First-principles data

Ga2InSc2 (301) surface (space group P4/mbm, #127); r2SCAN; E_surf 1.2 J/m²
BeCd2MgS4 (103) surface (space group I-4, #82); r2SCAN; E_surf 0.7 J/m²
In4IrSr (211) surface (space group Pmma, #51); r2SCAN; E_surf 0.8 J/m²
anti-K2NiF4-type Sr4P2O (101) surface; r²SCAN+rVV10; E_surf 0.8 J/m²
W3ReN8 (space group P-6m2), (0001) surface; r2SCAN; E_surf 0.5 J/m²
Ni6PdSi (space group P4/mmm), (113) surface; r2SCAN; E_surf 2.0 J/m²
Sr2Pd2Pt (space group Immm), (011) surface; r2SCAN; E_surf 0.9 J/m²
Ga2IrY3La3 (0001) surface (space group P-62m, #189); PBEsol; E_surf 1.0 J/m²
TiCd14Te16 (111) surface (space group P-42m, #111); r²SCAN+rVV10; E_surf 0.4 J/m²
SnNi2Co2Mn2Ge (010) surface (space group Pmmm, #47); r2SCAN; E_surf 1.7 J/m²
CuNi2Ti (100) surface (space group I4/mmm, #139), spin polarisation off; r2SCAN; E_surf 2.5 J/m²
V3Ta4Ti6NaNS25 (0001) surface (space group P3, #143); r2SCAN; E_surf 0.1 J/m²
GeSi (space group Pnma), (101) surface; r²SCAN+rVV10; E_surf 1.5 J/m²
LiCr4N5 (space group P-1), (11-1) surface; r2SCAN; E_surf 1.4 J/m²
RhAs (space group Pnma), (011) surface; r2SCAN; E_surf 0.8 J/m²
Ag2Mg3Cd2I12 (space group P2/m), (101) surface; r2SCAN; E_surf 0.1 J/m²
thorium oxycarbonate (ThO(CO3)) (space group P-62c, #190), (21-30)-oriented surface; r²SCAN+rVV10; E_surf 1.3 J/m²
W4Gd2O15 (010) surface (space group P21/c, #14); r2SCAN; E_surf 0.6 J/m²
InSbO4 (space group I41md), (310) surface; r2SCAN; E_surf 1.3 J/m²
C51O (0001) surface (space group R3, #146); r2SCAN (remark: may be polar); E_surf 3.6 J/m²
Hf2Re (space group Cmcm), (021) surface; r2SCAN; E_surf 2.2 J/m²
Cs2NH2 (space group C2), (20-1) surface; r²SCAN+rVV10 (remark: perhaps lowered by a distortion); E_surf 0.1 J/m²
Y5Ge4Se14 (010) surface (space group P1, #1); r²SCAN+rVV10; E_surf 0.5 J/m²
Al54Co12La5 (0001) surface (space group P6/mmm, #191), spin polarisation off; r2SCAN; E_surf 1.5 J/m²